DFT results

Calculations on the (0001) surface of Mn3Sn [P63/mmc] (4.2 Å film) with PBEsol yield a surface energy γ of 1.8 J/m².
With optB88-vdW, we obtain for the (11$\bar{2}$0) surface plane of InBP$_2$ [#160] (7.3 Å film) (remark: doubtful: it includes the strain energy of another functional's geometry) a surface energy γ of 0.2 J/m².
Calculations on the (110) surface of V2WTi [Fm-3m] (6.5 Å film) with WC (remark: doubtful: it includes the strain energy of another functional's geometry) yield a surface energy γ of 2.6 J/m².
Calculations on the (0001) surface plane of rhombohedral Sb (3.7 Å film) with LDA (VWN) (remark: doubtful: it includes the strain energy of another functional's geometry) yield a surface energy γ of 0.3 J/m².